According to SevenNet-0 (machine-learned potential), substitutional zirconium on the hafnium site (Zr_{Hf}) in monoclinic HfO₂ in P2₁/c (1 in 8) has a ΔE_sub of 0.65 eV.

At the DFT-PBEsol level, Co₄HfZrSi₄ in Cmmm shows a bulk modulus of 203 GPa.

According to DFT (LDA), substitutional arsenic on the sulfur site (As_{S}) (site 2 of 3) in Cd₈S₇Se in Cmmm (1 in 14) has a calculated energy of the lowest unoccupied state relative to the highest occupied state of 0.000 eV.

At the DFT-PBE level, substitutional bismuth on the sulfur site (Bi_{S}) in Li₂S in Immm (under +3.6% of biaxial strain in the (110) plane, 1 in 8) shows a total magnetic moment per cell of 0.906 μB and a maximum site-projected spin moment of 0.220 μB.

At the DFT-r2SCAN level, the (100) surface of AuTlSe2 in I-4m2 (3.7 Å film) (remark: doubtful: the cells may differ in a second way, such as a distortion that only some of them made, so their differences needn't come from the stated change) shows a work function of 5.60 eV.

According to DFT-PBEsol, the zircon-type LuPO₄(110) surface in I4₁/amd (9.6 Å film) has a CBM depth below vacuum of 2.87 eV.

At the MEAM (force field) level, PdNi5 in P2/m shows a Hill-averaged shear modulus GH of 80.92 GPa, a Hill Young's modulus EH of 212.2 GPa, a Poisson's ratio (Voigt–Reuss–Hill average) of 0.311, a vL (polycrystal) of 5.593 km s⁻¹, an isotropic aggregate VS of 2.928 km s⁻¹ and a Debye temperature from elastic constants of 429.2 K.

At the DFT-r2SCAN level, TiTaGe2Si2 in F222 shows a mean atomic volume of 15.1 Å3/atom.